First-principles data

Task: estimate the HSE06 result for the complex formed by magnesium substituting for aluminum and carbon substituting for nitrogen in wurtzite AlN (#186) (charge 0, spin 1, about Cs symmetry, nucleus: Al with 3 N at 1.86 to 1.90 Å and 1 C at 1.95 Å, 1.95 Å from the atom with the most spin) (remark: the ground state is unsure; the isotropic part lacks core polarization).
Answer: principal ²⁷Al hyperfine value (smallest in size) -22.2 MHz, principal ²⁷Al hyperfine value (middle in size) -24.6 MHz and principal ²⁷Al hyperfine value (largest in size) -25.2 MHz

Q: What does HSE06 give for the complex formed by a missing aluminum atom and hafnium substituting for aluminum in θ-Al$_2$O$_3$ (charge +1, spin 3/2, on the Al site with 4 O at a mean 1.77 Å and the Al site with 4 O at a mean 1.77 Å, about Cs symmetry, nucleus: Al with 6 O at 1.87 to 2.00 Å, 1.89 Å from the atom with the most spin, mean of 2 alike) (remark: the ground state is unsure; the isotropic part lacks core polarization)?
A: The principal ²⁷Al hyperfine value (smallest in size) is -6.66 MHz, the principal ²⁷Al hyperfine value (middle in size) is -7.62 MHz and the principal ²⁷Al hyperfine value (largest in size) is -7.94 MHz.